Calculated properties

Q: What does optB86b-vdW on r2SCAN geometries give for Be dissolved in hexagonal tantalum mononitride in P-6m2 (rich limits set by the pure elements or spontaneous vacancies, ignoring other compounds) (remark: the same calculation in r2SCAN missed its lab check; may not be converged with the cell's size; this route is in doubt)?
A: The equilibrium Ea for N-vacancy-assisted diffusion from the ground-state site, Ta-rich is 5.76 eV and the activation energy for N-vacancy-mediated diffusion at equilibrium under N-rich conditions, referenced to the most stable site is 13.40 eV.